Computed values

With DFT (PBEsol), we obtain for zirconium on the scandium site in cubic ScNi2 (Fd-3m) (1 in every 8 substituted) a substitution energy of 0.19 eV.
Calculations on the (001) monoclinic SnGeO4 surface (C2/m) (t_film = 7.4 Å) with DFT (r2SCAN) yield an electron affinity of 5.50 eV.
With DFT (r2SCAN), we obtain for the (010) surface of TaNbNi2Al4 (Cm) (3.8 Å film) a theoretical band gap of 0.00 eV.
With DFT-LDA, we obtain for the (110) tetragonal CoPdNi2 surface (P4/mmm) (t_film = 9.1 Å) a net moment of 0.86 μB per atom.
Calculations on the (100) tetragonal LiAgSO4 surface (I-4) (t_film = 12.7 Å) with hybrid DFT (HSE06) yield a surface energy of 0.28 J/m².
Calculations on a (100)-oriented surface of tetragonal tantalum diboride (TaB2) (I41/amd) (t_film = 7.9 Å) with DFT (r2SCAN) yield a density of states within about 0.2 eV of the Fermi level of 0.244 states/eV per atom.
With AM05, we obtain for trigonal TaAlN2 (P3m1) (remark: doubtful: it includes the strain energy of another functional's geometry) an energy of formation of -1.03 eV per atom.
Calculations on iridium on the cobalt site (site 1 of 2) in monoclinic Co3C2Se2O10 (C2/m) (1 in every 6 substituted) with vdW-DF2 yield a net spin moment of the cell of 14 μB and a largest spin moment on one atom of 2.499 μB.
With hybrid DFT (HSE06), we obtain for a thin film exposing the (010) face of Ni2SnSb (roughly 10 angstroms thick, using the ordered phase's crystallographic axes, outermost tin atoms replaced by germanium) a theoretical band gap of 0.00 eV.
With EAM (force field), we obtain for the (100) tetragonal Zr6PtPd surface (I4/mmm) (t_film = 4.7 Å) a surface energy of 1.45 J/m².
Calculations on triclinic KAgReBrCl5 (P1) with MACE-MPA-0 (machine-learned potential) yield a bulk modulus of 11 GPa.
Calculations on a neutral chromium vacancy in orthorhombic Nb5Cr (Cmmm) (cell size N_atoms = 24) with r2SCAN+rVV10 yield a density of states within about 0.4 eV of the Fermi level of 1.172 states/eV per atom.
With DFT (PBEsol), we obtain for tetragonal CuIrIn4 (P4/mmm) a bulk modulus of 92 GPa.
Calculations on S substituting for Br in ThBrCl (P21/m) (1 in 8) with MACE-MPA-0 (machine-learned potential) (remark: doubtful: it includes the strain energy of another functional's geometry) yield a substitution energy of 0.13 eV.
Calculations on a neutral Te vacancy (next to 2 Cd and 2 Zn) in Cd3ZnS3Te (P1) (32-atom cell) with GW (G0W0@PBE) yield a theoretical widest gap near the Fermi level of 1.797 eV and a theoretical gap between filled and empty levels of 1.797 eV.
With hybrid DFT (HSE06), we obtain for palladium on the gold site (14-fold site) in rhombohedral Mg4Au3Cu (R-3m) (1 in every 12 substituted) a density of states within about 0.4 eV of the Fermi level of 0.237 states/eV per atom.